First-principles data

Compound  Case  Method  Remark  Built-in voltage (top electron barrier minus bottom, at zero displacement field) [V]
ferroelectric Pca2_1 Hf0.5Zr0.5O2(001) film sandwiched between Mo(110) electrodes under short-circuit conditions  8 cation planes thick, ordered alloy, bcc Mo strained to fit the film, abrupt single-domain model, polarization counted from cubic fluorite, with 1/2 O added for each outermost cation at its top interface  PBEsol on r²SCAN+rVV10 geometries  not checked against measurements; such voltages were far off in lab checks, mostly with the wrong sign  -0.06